First-principles data

ωB97X-D3(BJ) run on gaseous ZnMe(OH)⁻, doublet, anion of: hydroxo(methyl)zinc (remark: more diffuse functions might bind the anion more; the ion is at best metastable) finished: zero-point energy = 1.277 eV, highest harmonic wavenumber = 3889 cm-1
HSE06-D3(BJ)//r²SCAN+rVV10 run on adsorbate-free amorphous HfO2, etch step CF4(g) → CF3 (on 1 O) + F (on 1 Hf) (CF4 breaking its C-F bond), surface unit cell of 1.19 nm² (remark: not checked against measurements; one patch of a glass that a learned potential made) finished: activation barrier (from the adsorbed state) = 1.92 eV, transition-state energy (relative to the separated reactants) = 1.58 eV, reverse barrier = 3.60 eV, overall barrier (largest rise from any state to a later one) = 1.92 eV
r²SCAN run on the Σ13 (510)[001] symmetric tilt grain boundary in CsCl-type RuAl finished: shortest Al-Al distance = 2.63 Å, shortest Al-Ru distance = 2.48 Å, shortest Ru-Ru distance = 2.33 Å
r²SCAN+rVV10 run on amorphous SiO2 with 4.1 OH/nm², reaction O-H* + Hf(NEtMe)4 → O-Hf(NEtMe)3* + HNEtMe (Hf(NEtMe)4 = tetrakis(ethylmethylamido)hafnium) at a full inhibitor layer of acetic acid (bound by AcOH + OH* → C2H3O2* + H2O; 3.4 per nm²), less one molecule per cell,, 1.45 nm² surface unit cell (remark: not checked against measurements; one patch of a glass that a learned potential made; the separated products may be too high; the slab has a lower form) finished: reaction energy (from the separated reactants to the separated products) = -1.48 eV
transition-state theory on r²SCAN-D4//PBE0-D3(BJ) with Lindemann falloff run on gas-phase reaction Rh(EtCp)(cod) → RhH(cod) + cyclo[C(CHCH3)CHCHCHCH], cod: 1,5-cyclooctadiene (remark: the same calculation in ωB97M-V missed its lab check on main-group rates; the saddle lies below the separated products) finished: log10 of the rate constant in s⁻¹ (300 °C, in 100 Pa of N2) = -14.4
r²SCAN+rVV10 with PBEsol's Born charges and ε∞ run on anatase TiO2 with 1 Al for Ti and 1 interstitial H in 8 formula units, lowest arrangement found, stress-free, space group P1, the ideal anatase cell's axes a ≤ b, single domain at 0 K and fixed strain (remark: this method missed its lab check) finished: mean static permittivity = 39.9, static permittivity along a = 45.8, static permittivity along b = 50.4, static permittivity along c = 23.6
r²SCAN-D4//ωB97X-D3(BJ) run on electron-induced heterolytic cleavage GaFCl → GaF⁺ + Cl⁻ in the gas phase (remark: not checked against measurements) finished: thermochemical threshold energy at 0 K = 8.99 eV
r²SCAN run on 4H-SiC (P63mc, #186), C interstitial next to substitutional Ga on the Si site, 4H polytype, charge -1, Cs symmetry, local vibrational mode: the 2nd highest of 2, in a phonon gap finished: share of the mode's kinetic energy (on a Si 1.87 Å from the defect's C) = 0.19, share of the mode's kinetic energy (on a C 1.34 Å from the defect's C) = 0.15, share of the mode's kinetic energy (on the defect's C) = 0.13, share of the mode's kinetic energy (on a nearby Si) = 0.11, share of the mode's kinetic energy (on a Si 1.78 Å from the defect's C) = 0.10